According to r2SCAN meta-GGA, Bi substituting for Al at the Σ7 (321)[-111] symmetric tilt grain boundary in fcc Al (one Bi atom per 0.30 nm² of boundary, pulled along its normal at 0 K with the lateral lattice held, 52-site bicrystal 4.9 Å across at its narrowest with boundaries 14 Å apart, strain counted from the clean bicrystal's length) (remark: not fully relaxed) has a largest void radius at 30% strain (measured to the nearest nucleus) of 3.5 angstrom and a largest shear offset between neighbouring atoms at 30% strain of 3.2 angstrom.